{"formula": "V_O with added N near the a-HfO2/a-In3GaZn2O8 interface", "case": "0.0 Å from interface 2 on the amorphous HfO2 side", "xc": "hybrid DFT (HSE06)", "remark": "one site in one model; shallow levels aren't counted; a nearby site is lower; a lower state of another sort isn't counted; includes a wider rearrangement of the stack; a more oxidized form may be more stable", "preferred charge state for a Fermi level at the valence band top of amorphous In3GaZn2O8 [e]": 5}
{"formula": "N substituting for O near the a-Al2O3/a-In3GaZn2O8 interface", "case": "2.4 Å from interface 1 on the amorphous In3GaZn2O8 side", "xc": "DFT (r2SCAN)", "remark": "one site in one model; shallow levels aren't counted; includes a wider rearrangement of the stack; a more oxidized form may be more stable; its depth differs with its charge", "preferred charge state for a Fermi level at the valence band top of amorphous In3GaZn2O8 [e]": 5, "stable defect charge for the Fermi level at the bottom of the conduction band of amorphous In3GaZn2O8 [e]": 0.00}